{"formula": "cubic cesium hexachloroosmate", "sg": "Fm-3m", "experiment": "a = 10.21 Å", "xc": "r²SCAN", "a-axis length [Å]": 10.28}
{"formula": "hexagonal BaZnPb", "sg": "P6_3/mmc", "case": "Cu_Zn, sublattice concentration 1/8", "xc": "HSE", "remark": "doubtful: it includes the strain energy of another functional's geometry", "substitution energy [eV]": 0.3}
{"formula": "monoclinic In3Ga5Se4S4", "sg": "Pm", "case": "ultrathin sheet, 1 layer thick", "xc": "r²SCAN", "remark": "doubtful", "electron affinity χ [eV]": 3.9}
{"formula": "orthorhombic La8N2P4BiSb", "sg": "Amm2", "xc": "MACE-MPA-0 (machine-learned potential)", "volume per atom [Å³/atom]": 29}
{"formula": "Ba3NF3", "sg": "P21/m", "case": "(010) surface, 8.0 Å film", "xc": "DFT-LDA", "electron affinity χ [eV]": 0.4}
{"formula": "rhombohedral Te2As2S", "sg": "R-3m", "case": "ultrathin sheet, 3 monolayers", "xc": "r²SCAN+rVV10", "electron band mass [m₀]": 0.09}
{"formula": "rhombohedral Zn2PbMnO6", "sg": "R3", "xc": "GGA-PBEsol", "remark": "doubtful", "harmonic mean of the directional hole effective masses [m₀]": 3.732}
{"formula": "tetragonal Hf7C2N5", "sg": "I4/mmm", "xc": "GGA-PBEsol", "D(E) averaged from about 0.4 eV below to about 0.4 eV above EF [states/eV per atom]": 0.247, "VRH shear modulus G [GPa]": 184.6, "Young's modulus E in the Hill approximation [GPa]": 452.1, "elastic tensor component C11 [GPa]": 509.0, "elastic tensor component C12 [GPa]": 203.5, "elastic tensor component C13 [GPa]": 109.5}
{"formula": "monoclinic Co3In2O8", "sg": "C2/m", "case": "neutral Va_Co (site 2 of 2), relative to the pure elements, supercell of 26 atoms", "xc": "r²SCAN", "defect formation enthalpy ΔHf [eV]": 5.8}
{"formula": "Sr2AlNbO6", "sg": "Fm-3m", "case": "Ru substituting for Nb, 1 in 4", "xc": "r²SCAN", "substitution energy [eV]": 6.9}
{"formula": "trigonal Ti2CuAl3", "sg": "P3m1", "case": "Au_Cu, sublattice concentration 1/4", "xc": "r²SCAN-L", "D(E) averaged from about 0.4 eV below to about 0.4 eV above EF [states/eV per atom]": 0.690}
{"formula": "rhombohedral Ti4Rh3", "sg": "R-3", "case": "neutral Va_Ti (next to 8 Ti), calculated in a cell of 28 atoms", "xc": "GGA-PBEsol", "D(E) averaged from about 0.4 eV below to about 0.4 eV above EF [states/eV per atom]": 1.162}
{"formula": "rhombohedral HgIn4P4S", "sg": "R3m", "case": "(11-20) facet, film thickness 6.2 Å", "xc": "GGA-PBEsol", "calculated minimum direct energy gap [eV]": 0.971}
{"formula": "tetragonal Mg4VO5", "sg": "I4/m", "xc": "PBEsol+SOC", "remark": "not the ground state", "calculated band gap [eV]": 0.4}
{"formula": "orthorhombic CdZn4O5", "sg": "Imm2", "xc": "r²SCAN+D3(BJ)-ATM", "calculated largest gap near EF [eV]": 0.769, "calculated energy of the lowest unoccupied state relative to the highest occupied state [eV]": 0.769}
{"formula": "orthorhombic LuFeO3", "sg": "Pnma", "case": "(100) surface, 8.3 Å film", "xc": "PET-OMat-S (machine-learned potential)", "E_surf [J m⁻²]": 1.3}
{"formula": "CaCu2AlS4", "sg": "I-42m", "xc": "r²SCAN", "a-axis length [Å]": 6.311, "unit cell dimension c [Å]": 7.549}
{"formula": "monoclinic TaW3Mo4", "sg": "P2/m", "xc": "r²SCAN", "D(E) averaged from about 0.4 eV below to about 0.4 eV above EF [states/eV per atom]": 0.457, "VRH shear modulus G [GPa]": 133.3, "Young's modulus E in the Hill approximation [GPa]": 345.3, "ν_VRH": 0.295, "vL (polycrystal) [km s⁻¹]": 5.629, "S-wave velocity of the polycrystalline material [km s⁻¹]": 3.033}
{"formula": "cubic IrAsTe", "sg": "P2_13", "case": "(001) facet, film thickness 12.3 Å", "xc": "HISS", "calculated band gap [eV]": 1.1}
{"formula": "rhombohedral Cd2Zn3S3Se2", "sg": "R3m", "xc": "r²SCAN", "a-axis length [Å]": 4.004, "unit cell dimension c [Å]": 49.85}
{"formula": "PbHg3Te4", "sg": "P-43m", "case": "In substituting for Pb, 1 in 4", "xc": "HSE", "remark": "doubtful: it includes the strain energy of another functional's geometry", "substitution energy [eV]": -0.4}
{"formula": "monoclinic VSn2Se6", "sg": "C2/m", "case": "ultrathin sheet, 2 monolayers", "xc": "BEEF-vdW", "D(E) averaged from about 0.2 eV below to about 0.2 eV above EF [states/eV per atom]": 0.403, "spin polarisation of the electronic states near the Fermi level [%]": 76.87, "maximum atom-resolved spin moment [μB]": 1.221}
{"formula": "orthorhombic MgCu2SiS2Se2", "sg": "Fmm2", "case": "(110) facet, film thickness 13.8 Å", "xc": "HSE", "calculated minimum direct energy gap [eV]": 2.362}
{"formula": "trigonal Fe3Co5", "sg": "P3m1", "xc": "r²SCAN", "a-axis length [Å]": 2.486, "unit cell dimension c [Å]": 16.77}